Q: What does RPBE//rev-vdW-DF2 give for the elementary step CH$_{3}$CH* + O* → CH$_{2}$CH* + OH* on Rh(111)?
A: The transition-state energy relative to the separately adsorbed reactants is 1.52 eV.

Task: estimate the optB88-vdW//rev-vdW-DF2 result for the reaction Ru(hfac)2(CO)2* + O* → Ru(hfac)(CO)2* + CF3C(O)2CHC(CF3)O* on Ru(0001) (hfac: hexafluoroacetylacetonate) (remark: the same calculation in rev-vdW-DF2 missed its lab check; only an estimate, as no saddle converged).
Answer: transition-state energy relative to the separately adsorbed reactants 1.98 eV

Task: estimate the RPBE//rev-vdW-DF2 result for the elementary step CHCCHCHCC* + O* → CCCHCHCC* + OH* on Mo(111).
Answer: transition-state energy relative to the separately adsorbed reactants 1.13 eV

Q: What does rev-vdW-DF2 give for Ir(CH$_{2}$CHCH$_{2}$)(ad) + H(ad) → Ir(ad) + CH$_{3}$CHCH$_{2}$(ad) on Ir(211) (remark: this method missed its lab check; only an estimate, as no saddle converged)?
A: The transition-state energy relative to the separately adsorbed reactants is 0.97 eV.